DFT results

According to LAK on r²SCAN geometries, an O atom (bonded to 1 In, 1 Ga and 2 Zn; 2.92 Å from the defect) at interstitial H (charge -1; as H on metal; nearest metals Zn at 1.6 Å, Zn at 2.0 Å, Zn at 2.6 Å, Ga at 3.1 Å and Ga at 3.2 Å) in low-density a-InGaZnO4 model with ρ = 5.53 g·cm⁻³ (remark: such values missed their lab check; a learned potential made the glass; usually not the lowest form at this charge) has an oxygen-17 quadrupolar coupling C_Q of 3.65 MHz.
According to HSE06 on r²SCAN geometries, an O atom (bonded to 4 Zn at 1.92 to 2.03 Å) in In-Ga-Zn oxide (amorphous, 1:1:4 metal atomic ratio) (pristine structure from quench run 4) (remark: such values missed their lab check; a learned potential made the glass) has an oxygen-17 quadrupolar coupling C_Q of 1.63 MHz.
According to LAK on r²SCAN geometries, an O atom (bonded to 2 In and 1 Ga at 1.87 to 2.07 Å) in In-Ga-Zn oxide (amorphous, 1:3:2 metal atomic ratio) (pristine structure from quench run 7) (remark: such values missed their lab check; a learned potential made the glass) has an oxygen-17 quadrupolar coupling C_Q of 4.77 MHz.
According to r²SCAN, an O atom (bonded to 1 In and 2 Ga; 3.60 Å from the defect) at interstitial H (charge +1; as a hydroxyl; nearest metals Ga at 2.4 Å, Zn at 2.7 Å, Zn at 2.8 Å, Zn at 2.9 Å and Ga at 3.0 Å) in amorphous In-Ga-Zn oxide (In:Ga:Zn = 3:1:1) (remark: such values missed their lab check; a learned potential made the glass) has an oxygen-17 quadrupolar coupling C_Q of 5.10 MHz and an EFG tensor asymmetry of 0.40.
According to r²SCAN, an O atom (bonded to 1 In and 2 Ga; 3.58 Å from the defect) at an O vacancy holding one H (charge +1; as H on metal; the missing O was bonded to 2 In and 1 Ga; nearest metals Ga at 1.7 Å, In at 2.1 Å, In at 2.8 Å, Ga at 3.1 Å and Ga at 3.2 Å) in amorphous oxide of In and Ga in the atomic ratio 1:1 (remark: such values missed their lab check; a learned potential made the glass) has an oxygen-17 quadrupolar coupling C_Q of 4.47 MHz and an EFG tensor asymmetry of 0.10.
According to HSE06 on r²SCAN geometries, an O atom (bonded to 2 In and 2 Zn; 3.06 Å from the defect) at an O vacancy holding two H (charge +2; as one H on metal and a hydroxyl; the missing O was bonded to 3 In; nearest metals In at 2.1 Å, In at 2.2 Å, In at 2.9 Å, Zn at 3.5 Å and In at 3.6 Å) in amorphous oxide of In and Zn in the atomic ratio 1:5 (remark: such values missed their lab check; a learned potential made the glass) has an oxygen-17 quadrupolar coupling C_Q of -3.89 MHz.
According to r²SCAN, an O atom (bonded to 3 Ga and 1 Zn; 3.54 Å from the defect) at interstitial H (charge -1; as H on metal; nearest metals Ga at 1.7 Å, Zn at 1.7 Å, Ga at 2.5 Å, Zn at 2.7 Å and Ga at 3.0 Å) in In-Ga-Zn oxide (amorphous, 1:2:1 metal atomic ratio) (remark: such values missed their lab check; a learned potential made the glass; usually not the lowest form at this charge; includes a lasting rearrangement of the glass) has an oxygen-17 quadrupolar coupling C_Q of 2.71 MHz and an EFG tensor asymmetry of 0.32.
According to LAK on r²SCAN geometries, an O atom (bonded to 1 In, 2 Ga and 1 Zn; 3.46 Å from the defect) at interstitial H (charge -1; as a hydroxyl; nearest metals Ga at 2.7 Å, Zn at 2.7 Å, In at 2.9 Å, In at 2.9 Å and In at 3.1 Å) in amorphous In-Ga-Zn oxide (In:Ga:Zn = 2:2:1) (remark: such values missed their lab check; a learned potential made the glass; metals trap two of the electrons, and in HSE06 such forms are almost never as stable as charge +1) has an oxygen-17 quadrupolar coupling C_Q of 4.48 MHz.
According to r²SCAN, an O atom (bonded to 1 In, 1 Ga and 2 Zn; 2.99 Å from the defect) at an O vacancy (charge 0; the missing O was bonded to 3 In and 1 Zn; nearest metals Zn at 1.7 Å, In at 1.8 Å, In at 2.2 Å, In at 2.6 Å and Zn at 3.5 Å) in amorphous In-Ga-Zn oxide (In:Ga:Zn = 2:1:1) (remark: such values missed their lab check; a learned potential made the glass; the sign means little, as η is near 1) has an oxygen-17 quadrupolar coupling C_Q of 2.61 MHz and an EFG tensor asymmetry of 0.90.